potassium niobium telluride (KNbTe2) (P-6m2, hexagonal) by PET-OMat-S (machine-learned potential) => elastic constant C44 22.85 GPa, Poisson's ratio (Hill average) 0.274, longitudinal speed of sound in a polycrystal 3.724 km/s, transverse speed of sound in a polycrystal 2.079 km/s, elastic Debye temperature 224.5 K
Ba2Ag intermetallic (R-3m, rhombohedral) by PET-OMAD-S (machine-learned potential) => elastic constant C44 10.01 GPa, Poisson's ratio (Hill average) 0.258, longitudinal speed of sound in a polycrystal 1.990 km/s, transverse speed of sound in a polycrystal 1.137 km/s, elastic Debye temperature 103.3 K
In2GaAsSb2 (I-4m2, tetragonal) by DFT (PBEsol) => elastic constant C44 32.70 GPa, Poisson's ratio (Hill average) 0.282, Vickers hardness (empirical estimate) 3.795 GPa, longitudinal speed of sound in a polycrystal 3.836 km/s, transverse speed of sound in a polycrystal 2.114 km/s, elastic Debye temperature 224.7 K
BaSrCu2 intermetallic (P4/mmm, tetragonal) by PET-MAD-S 1.6 (machine-learned potential) => elastic constant C44 15.96 GPa, Poisson's ratio (Hill average) 0.238, longitudinal speed of sound in a polycrystal 3.014 km/s, transverse speed of sound in a polycrystal 1.768 km/s, elastic Debye temperature 192.1 K